Simulation summary

Within GGA-PBE, Cu substituting for Mn in MnHfO3 (R3c) (1 in 8) is found to have an a of 5.358 Å, a cell parameter along the c axis of 14.53 Å, an average distance from the dopant site to its 6 nearest neighbors of 2.505 Å and a change in cell volume per atom of -0.538 %. Within GGA-PBEsol, hexagonal Si2CGe (P63mc, #186) is found to have an a of 3.436 Å and a cell parameter along the c axis of 11.86 Å.